compound  space group  case  experiment  theory  result
cubic Fe3InN  Pm-3m, No. 221  -  -  r2SCAN  enthalpy of formation 0.01 eV/atom
orthorhombic ordered Mg0.5Zn0.5O  Pna21, No. 33  -  -  G0W0@r²SCAN, before the exciton  computed fundamental gap from G0W0 without electron–hole interaction 4.74 eV
trigonal Hf9GeTe17  P3m1, No. 156  -  -  r2SCAN  bulk modulus 21 GPa
tetragonal Mg2BiI  I-42d, No. 122  -  -  r²SCAN+rVV10  V/N 36.7 Å³ per atom
B2 ScCu  Pm-3m  no spin  ScCu (CsCl type, Pm-3m): band gap = 0 eV (a metal, no gap)  r2SCAN  computed electronic band gap 0.00 eV
tetragonal Zn4N2ClF  I-42m, No. 121  -  -  r²SCAN+rVV10  bulk modulus 95 GPa
monoclinic CaLu2ZrTe6  C2/m, No. 12  start: r²SCAN, carriers: electrons  -  G0W0@r²SCAN  G₀W₀ conduction-band effective mass in the light-mass direction 0.38 m_0; G₀W₀ conduction-band effective mass in the heavy-mass direction 0.82 m_0; assured DOS mass m_d* for electrons from G₀W₀ 0.69 m_0; G₀W₀ conduction-band complexity factor 2.8; assured Fermi surface complexity factor for electrons from G0W0 1.6
triclinic Ag8Al7MoF32  P-1, No. 2  -  -  r2SCAN  modulus of elasticity in shear 24 GPa; Young modulus 63 GPa
MgCdS2  P4/mmm  -  -  r²SCAN+rVV10  modulus of elasticity in shear 47 GPa; Young modulus 119 GPa
tetragonal ordered Sn0.025Ge0.625Si0.35  P-4, No. 81  -  -  r2SCAN  V/N 22.0 Å³ per atom
rhombohedral Ca4SnSe2S3  R-3m, No. 166  point defect H_i  -  r²SCAN, against HSE06's band edges  donor depth below E_c 1.37 eV; E_A − E_V 0.81 eV; deepest defect level measured from the nearest band edge 0.81 eV; formation energy of H_i⁺ at the VBM 1.19 eV
Sr16AcBi7Sc7TaO48  P-1  -  -  HSE06  theoretical density 6.48 g/cm3